Computed values

## orthorhombic Ba2 Pd1 Sr1 (010) surface (Immm), 12.1 Å thick film
LDA (VWN) results
average DOS within approximately ±0.2 eV of the Fermi level: 0.886 states/eV per atom

## trigonal Co1 Ir1 (P-3m1)
DFT-r2SCAN results
average DOS within approximately ±0.2 eV of the Fermi level: 0.932 states/eV per atom
Fermi velocity averaged over the Fermi surface: 3.713 10⁵ m/s
spin polarization near the Fermi level: -7.99 %
maximum local spin moment: 2.012 μB

## Zr2Se (P63/mmc)
DFT-PBEsol results
average DOS within approximately ±0.2 eV of the Fermi level: 0.534 states/eV per atom

## GeScGaTe4 (I-4)
DFT-PBEsol results
V/N: 33 Å³/atom

## rhombohedral La1 Na1 O6 Ti2 (R3), neutral Ti vacancy (V_{Ti}) (site 2 of 2), 40-site supercell
DFT-HSE06 results
calculated widest band gap in the vicinity of the Fermi level: 1.770 eV
calculated highest occupied to lowest unoccupied eigenvalue gap: 0.000 eV
total magnetic moment per cell: 4 μB
maximum local spin moment: 0.762 μB

## rocksalt InN (Fm-3m), neutral F interstitial (F_{i}), 32-site supercell
DFT-r2SCAN results
maximum displacement of a host atom from its unrelaxed position: 1.718 Å

## orthorhombic Cd1 Hg1 O1 Se1 (Pca2_1)
DFT-PBEsol results
formation energy per atom: -0.5 eV/atom

## Cs2MoBr6 (Fm-3m), Te substituting for Br, 1 in 24
AM05 results
average DOS within approximately ±0.4 eV of the Fermi level: 0.384 states/eV per atom
spin polarization near the Fermi level: 96.98 %
total magnetic moment per cell: 7 μB
maximum local spin moment: 1.748 μB